Calculated properties

r2SCAN meta-GGA predicts that Nb4Rh4As3P (Pm) has a DOS near E_F (about ±0.4 eV) of 0.593 states/eV per atom. r2SCAN meta-GGA gives V3TaTi2C4 (P-3m1, No. 164) (under 4 GPa pressure) a mean atomic volume of 11.4 Å³ per atom. HSE06 hybrid DFT gives Ba2TiRuO6 (P4/mmm) (P4/mmm order with 67% unlike pairs) a calculated band gap of 0.00 eV. HSE12s predicts that ordered CdSe0.125S0.375Te0.5 (Pm, No. 6) (under 2 GPa pressure) has a calculated minimum direct band gap of 0.950 eV.